1. α-cristobalite SiO2(101) with 4.9 single silanols per nm², band of the Mo-O stretch of O bonded to Mo (one mode per cell) at the reacting site before the step O-MoOCl3* + NH3 → O-MoOCl2(NH2)* + HCl (earlier: MoOCl4 binds at O-H and loses Cl as HCl), 1.6 nm² cell: rev-vdW-DF2 (remark: not checked against measurements) IR intensity per cell with the field normal to the surface 9.3 km/mol
2. aqueous-phase Si–N bond scission in the SiCN cluster model Si(CH3)3-NHSiH3 by HF in the presence of H3PO4, 3 further explicit waters, etchant at 1 mol/L, its parts already together, direct path with no adduct: LC-ωPBE-D3(BJ)/SMD//B3LYP-D4 (remark: this method missed its lab check; the change with temperature is unreliable; a lower path may exist; ωB97M-V's Si-N barriers are far below those from measured etch rates) log10 k (Eyring, per bond, k in s⁻¹, 80 °C, 1 M preassociated etchant) 6.4, log10 k (Eyring, per bond, k in s⁻¹, 160 °C, 1 M preassociated etchant) 5.8
3. m-ZrO2, nitrogen interstitial, net spin 0 μB at charge +3 and 1 μB at charge +2: HISS (remark: such values missed their lab check) vertical emission energy for radiative capture of an electron by the defect in charge state +3 3.10 eV, vertical photoionization energy for electron emission from charge state +2 6.04 eV
4. aqueous [Co(C10H8N2)(H2O)4]²⁺ ion, octahedral, quartet, ligand bound by 2 ring N; ligand, in any protonation state: 2,2′-bipyridine: ωB97M-V/SMD//B3LYP-D4 with no outer waters Wiberg bond order of the Co–N(ring) bond 0.21, minimum cobalt–water Wiberg bond index 0.14, maximum Co–OH₂ Wiberg bond index 0.15
5. beta-Ga2O3 (C2/m, #12), carbon replacing oxygen paired with an oxygen-site vacancy, charge -1, spin 1/2, on the O site with 3 Ga at a mean 1.91 Å and the O site with 4 Ga at a mean 2.01 Å, about Cs symmetry, nucleus: O with 3 Ga at 1.83 to 1.95 Å, 4.31 Å from the atom with the most spin: PBEsol on HSE06 geometries (remark: this charge is never the stable one) ¹⁷O hyperfine coupling (Axx + Ayy + Azz)/3 -8.99 MHz, ¹⁷O anisotropic hfi parameter (A∥ − a)/2 -1.00 MHz, CQ(¹⁷O) 5.14 MHz, net spin within the atom's Voronoi cell 0.007 electrons
6. GeSe2 (amorphous), reaction Se-Se + HBr → Se-Br + H-Se of one molecule with one Se-Se bond, mean over 3 typical bonds: PBE0-D3(BJ) on r2SCAN+rVV10 geometries (remark: barely checked against measurements; a learned potential made the glass; probably about 0.2 eV too low, to judge by coupled cluster on molecules; many such bonds gave no path; at some sites the attacked bond doesn't fully break; at some sites it includes a lasting rearrangement of the glass) saddle-point energy (isolated molecule + pristine glass taken as zero) 1.21 eV
7. amorphous In-Zn-O with In:Zn = 2:1, In atom (bonded to 5 O; to 6 O without the defect; 1.80 Å from the defect) at an O vacancy with one H 3.7 Å away (charge -1; as H on metal; the missing O was bonded to 1 In and 2 Zn; the metals nearest to the vacant site are Zn at 1.7 Å, In at 1.8 Å, Zn at 1.8 Å, Zn at 3.0 Å and In at 3.4 Å): HSE06 on r2SCAN geometries (remark: such values missed their lab check, which had only other elements; a learned potential made the glass; it may ionize in a larger cell; metals trap two of the electrons, and in HSE06 such forms are almost never as stable as charge +1) ¹¹⁵In quadrupolar coupling constant C_Q 191 MHz
8. Al8SbAs7 (F-43m), Nb on Al's site, an ordered alloy, on the 16e site with 4 As neighbours at a mean 2.48 Å: DD-RSH-CAM nearest-neighbor Nb-As distance (charge state +1) 2.53 Å, Nb dopant offset from the lattice site at q = +1 0.05 Å, nearest-neighbor Nb-As distance (charge state 0) 2.57 Å, Nb dopant offset from the lattice site at q = 0 0.03 Å